{"compound": "Si4Sn3Ge", "space_group": "P-43m", "method": "LDA", "electronic DOS in a window of about ±0.4 eV centered on the Fermi energy [states/eV per atom]": 0.052}
{"compound": "HfTi3Si4", "space_group": "Pm", "system": "point defect Ge_Si (site 4 of 4), x_Ge = 25%", "method": "rev-vdW-DF2", "electronic DOS in a window of about ±0.4 eV centered on the Fermi energy [states/eV per atom]": 0.401}
{"compound": "YAg4In", "space_group": "F-43m", "system": "neutral In vacancy, 24-atom cell", "method": "PBE", "remark": "doubtful", "electronic DOS in a window of about ±0.4 eV centered on the Fermi energy [states/eV per atom]": 0.384}
{"compound": "diniobium carbide (Nb2C)", "space_group": "P-3m1", "system": "neutral point defect V_C, 27 atoms per supercell", "method": "revPBE", "electronic DOS in a window of about ±0.4 eV centered on the Fermi energy [states/eV per atom]": 0.598}
{"compound": "Hf4CN2", "space_group": "I4/mmm", "method": "LDA", "electronic DOS in a window of about ±0.4 eV centered on the Fermi energy [states/eV per atom]": 0.418}
{"compound": "ZrV2W3Si3", "space_group": "Amm2", "method": "PBE", "electronic DOS in a window of about ±0.4 eV centered on the Fermi energy [states/eV per atom]": 0.599}
{"compound": "Al4B4AsP5Sb2", "space_group": "P1", "method": "PBEsol", "electronic DOS in a window of about ±0.4 eV centered on the Fermi energy [states/eV per atom]": 0.170, "mixing energy relative to Al2B2As3Sb and Al2B2P3Sb in the Cm structure [meV per atom]": -1.392}
{"compound": "WMo2ReS8", "space_group": "Pmm2", "system": "point defect In_Mo (site 1 of 2), on 1 of 4 sublattice sites", "method": "PBE+D3(BJ)", "remark": "doubtful", "electronic DOS in a window of about ±0.4 eV centered on the Fermi energy [states/eV per atom]": 0.189}